DFT results

According to LAK on r2SCAN geometries, a Zn atom (bonded to 4 O at 1.97 to 2.06 Å) in amorphous InGaZnO$_4$ cooled from the melt at 3 K/ps (defect-free, melt-quenched sample 4) (remark: such values missed their lab check; a learned potential made the glass) has a ⁶⁷Zn NMR quadrupolar coupling parameter C_Q of 25.5 MHz.
According to r2SCAN with semicore states, a Zn atom (bonded to 4 O at 1.87 to 2.06 Å) in amorphous phase of In-Ga-Zn-O with 1:3:2 cation stoichiometry (defect-free, melt-quenched sample 3) (remark: such values missed their lab check; a learned potential made the glass) has a ⁶⁷Zn NMR quadrupolar coupling parameter C_Q of 27.6 MHz.
At the HSE06 on r2SCAN geometries level, a Zn atom (bonded to 4 O at 1.98 to 2.05 Å) in amorphous In-Ga-Zn oxide (In:Ga:Zn = 1:1:4) (defect-free, quenched sample 4) (remark: such values missed their lab check; a learned potential made the glass) shows a ⁶⁷Zn NMR quadrupolar coupling parameter C_Q of 19.6 MHz.
According to LAK on r2SCAN geometries, a Zn atom (bonded to 5 O at 1.94 to 2.14 Å) in amorphous In-Ga-Zn oxide (In:Ga:Zn = 1:3:6) (defect-free, quenched sample 1) (remark: such values missed their lab check; a learned potential made the glass) has a ⁶⁷Zn NMR quadrupolar coupling parameter C_Q of 7.8 MHz.